Calculated properties

Compound, Space group, Functional, Shear modulus [GPa], Young's modulus [GPa]
Ag2GeTe4Tl2, "P2/c, No. 13", r2SCAN+rVV10, 7, 20
lithium ditungstate (Li2W2O7), "P-1, No. 2", r2SCAN meta-GGA, 30, 77
CuCdAuSiTe4, I-4, r2SCAN+rVV10, 20, 53
CdO5Sr4, "I4/m, No. 87", r2SCAN meta-GGA, 55, 139
Ga2MgY2, "P4/mbm, No. 127", r2SCAN meta-GGA, 45, 111
Heusler Co2SnZr, "Fm-3m, No. 225", r2SCAN meta-GGA, 88, 222
Sc2CoCuSn2, P3m1, r2SCAN+rVV10, 56, 138
defect chalcopyrite Al2HgS4, -, r2SCAN meta-GGA, 23, 59
Sc5Re2C7, Cmmm, r2SCAN meta-GGA, 118, 293
Mg14FeVO16, Pmmm, r2SCAN+U, 126, 303
Fe4CoAl2, R-3m, r2SCAN meta-GGA, 80, 205
MgCd3Se4, I-42m, r2SCAN meta-GGA, 16, 43
Co6Fe5Ge, "Immm, No. 71", r2SCAN meta-GGA, 113, 285
Bi4S3Te3, "R3m, No. 160", r2SCAN+D4, 18, 45
NaO6SbTe, "P-31c, No. 163", r2SCAN meta-GGA, 36, 91
HfNTiZn, "P63mc, No. 186", r2SCAN meta-GGA, 96, 238